Calculated properties

bare MgO (100) substrate, N atom (bonded to 2 C and W, and to Mg of the surface; one of 2 alike) of intact adsorbed W(NtBu)2(NMe2)2, adsorbed at an areal density of 0.57/nm²
functional: HSE06 ΔSCF on r²SCAN+rVV10 geometries
remark: not checked against measurements
N 1s CLS vs. N bonded to 2 C and W in the free W(NtBu)2(NMe2)2 molecule: -0.95 eV

β-Si3N4(0001) (6.0 NH2/nm², 6.0 NH/nm²), N atom (in Cl3H5HfN3Ti; bonded to H, Ti and Hf) of the adsorbed product of the step Hf-N-H* + TiCl4 → Hf-N-TiCl3* + HCl (earlier: HfCl4 binds at N-H and loses Cl as HCl, then NH3 replaces the grafted group's Cl with NH2, releasing HCl (three times)), adsorbed at an areal density of 0.67/nm²
functional: PBEsol ΔSCF on r²SCAN+rVV10 geometries
remark: not checked against measurements; the product may have lower forms
ΔEB(N 1s) relative to N bound to 3 H in NH3(g): -5.33 eV

fully NH-covered TiN(111), with NH on the N sites that continue the bulk lattice, N atom (in C7H13N2Ti; bonded to 2 C and Ti; accepting an H bond from N) of the adsorbed product of the step N-Ti(C5H5)(NMe2)2* + NH3 → N-Ti(C5H5)(NH2)(NMe2)* + HNMe2 (earlier: TiCp(NMe2)3 binds at N-H and loses NMe2 as HNMe2), adsorbed at an areal density of 1.08/nm²
functional: r²SCAN ΔSCF on r²SCAN+rVV10 geometries
remark: not checked against measurements; an idealized termination; the product may have lower forms; the hole is probably overscreened in this small cell
core-level N 1s binding-energy shift (relative to N bonded to 2 C and Ti in gaseous TiCp(NMe2)3, after adding the adsorbate-free surface's work function): -1.89 eV
final-state (screening) part of the N 1s shift (relative to N bonded to 2 C and Ti in gaseous TiCp(NMe2)3, after adding the adsorbate-free surface's work function): -1.56 eV

OH-terminated m-ZrO2(001) (7.5 bridging OH nm⁻²), N atom (in C6H18HfN3; bonded to 2 C and Hf, and to Zr of the surface) of the adsorbed product of the step O-H* + Hf(NMe2)4 → O-Hf(NMe2)3* + HNMe2, adsorbed at an areal density of 0.93/nm²
functional: HSE06 ΔSCF on r²SCAN+rVV10 geometries
remark: not checked against measurements; the product may have lower forms
ΔEB(N 1s) vs. N bonded to 2 C and 1 Hf in Hf(NMe2)4(g): -0.08 eV

(101) face of alpha-cristobalite (SiO2) bearing 4.9 fluorine atoms per square nanometer, N atom (bonded to 2 C and Sn; one of 3 alike) of intact adsorbed Sn(NMe2)4, adsorbed at an areal density of 0.61/nm²
functional: HSE06 ΔSCF on r²SCAN+rVV10 geometries
remark: not checked against measurements
N 1s core-electron binding energy shift (ΔCEBE) relative to N attached to 2 C and one Sn in gaseous Sn(N(CH3)2)4: 0.83 eV

adsorbate-free W (110) facet, N atom (bonded to 3 F, and to W of the surface) of intact adsorbed NF3, adsorbed at an areal density of 0.88/nm²
functional: RPBE ΔSCF on r²SCAN+rVV10 geometries
remark: not checked against measurements; at best metastable, as a reacted form is lower
XPS chemical shift of N 1s vs. N bonded to 3 F in NF3(g) (adsorbate-free surface work function added): -4.57 eV

Si3N4 on polar Al0.25Ga0.75N surfaces, N atom (bonded to 1 H at 1.02 Å and 2 Si at 1.75 to 1.81 Å; 2.7 Å from the defect's centre; 2.2 Å into the amorphous Si3N4 from the interface at the N face (000-1) of Al0.25Ga0.75N) at an N vacancy (charge 0; spin moment 1 μB; 3.7 Å into the amorphous Si3N4 from the interface at the N face (000-1) of Al0.25Ga0.75N) in a stack
functional: HSE06 ΔSCF
remark: atoms' shifts narrowly missed their lab check; one small model of the interface; the mean of any spin-split line; the carrier is trapped on other atoms nearby; includes this model's interface dipole
N 1s core-level shift (CLS) from the mean binding energy inside the Al0.25Ga0.75N in the absence of the defect: 0.57 eV

adsorbate-free cubic-phase TaN(100) with structural distortion, N atom (in C12H30N4W; bonded to 2 C and W) of reacted W(NtBu)2(NMe2)2 (split into C10H24N3W (on N and Ta) and C2H6N (on Ta)), adsorbed at an areal density of 0.65/nm²
functional: r²SCAN ΔSCF on r²SCAN+rVV10 geometries
remark: not checked against measurements; the thin slab distorts; the surface is metastable, as it has a lower form; the slab is probably too thin, so it may be 0.4 eV off; other products may be lower; the hole is probably overscreened in this small cell
core-level N 1s binding-energy shift (relative to N bonded to 2 C and W in gaseous W(NtBu)2(NMe2)2, after adding the adsorbate-free surface's work function): -1.23 eV
final-state (screening) part of the N 1s shift (relative to N bonded to 2 C and W in gaseous W(NtBu)2(NMe2)2, after adding the adsorbate-free surface's work function): -1.79 eV

hydroxylated anatase TiO2(001) at a terminal OH coverage of 4.7 nm⁻², N atom (in C4H13N2Si; bonded to 2 C and Si) of the adsorbed product of the step O-H* + SiH(NMe2)3 → O-SiH(NMe2)2* + HNMe2, adsorbed at an areal density of 0.78/nm²
functional: PBEsol ΔSCF on r²SCAN+rVV10 geometries
remark: not checked against measurements; the real surface's full reconstruction is left out; the product may have lower forms
ΔEB(N 1s) relative to gas-phase 3DMAS (N bound to 2 C and Si): 0.12 eV

coherently strained Al0.25Ga0.75N on GaN(0001), N atom (bonded to 4 Ga at 1.94 to 1.96 Å; 3.2 Å from the defect's centre; 4.2 Å into the GaN from the interface at the Ga face (0001) of GaN) at an N vacancy (charge 0; spin moment 1 μB; 4.2 Å into the GaN from the interface at the Ga face (0001) of GaN) in a stack
functional: HSE06 ΔSCF
remark: atoms' shifts narrowly missed their lab check; one small model of the interface; the alloy is an ordered stand-in; the mean of any spin-split line
N 1s core-level shift (CLS) from the mean binding energy inside the GaN in the absence of the defect: -0.11 eV

hydroxyl-covered monoclinic HfO2(-111) with OH densities of 2.3 nm⁻² (terminal) and 2.3 nm⁻² (bridging), N atom (in C4H13N2OSn; bonded to 2 C and Sn) of the adsorbed product of the step O-Sn(NMe2)3* + H2O → O-Sn(NMe2)2(OH)* + HNMe2 (earlier: Sn(NMe2)4 binds at O-H and loses NMe2 as HNMe2), adsorbed at an areal density of 0.76/nm²
functional: HSE06 ΔSCF on r²SCAN+rVV10 geometries
remark: not checked against measurements; the product may have lower forms
N 1s core-electron binding energy shift (ΔCEBE) relative to N attached to 2 C and one Sn in gaseous Sn(N(CH3)2)4: -0.11 eV

amorphous InGaZnO4 with 6.9 OH groups/nm², N atom (bonded to 2 C and Zr, and to Ga of the surface; N-C 1.47 to 1.48 Å, N-Zr 2.26 Å, N-surface Ga 2.07 Å) of intact adsorbed ZrCp(NMe2)3, adsorbed at an areal density of 0.86/nm²
functional: HSE06 ΔSCF on r²SCAN+rVV10 geometries
remark: not checked against measurements; one small patch, and a learned potential made the glass; the surface is metastable, as it has a lower form; at best metastable, as a reacted form is lower
N 1s core-level shift (CLS) vs. gas-phase CpZr(NMe2)3 N bonded to 2 C and Zr, mean of 3 alike atoms: 1.11 eV